Computed values

1. LaAuAsO [P4/nmm]: r2SCAN atomic volume 20 Å^3/atom
2. Y3CBi [Cmcm]: r2SCAN atomic volume 24 Å^3/atom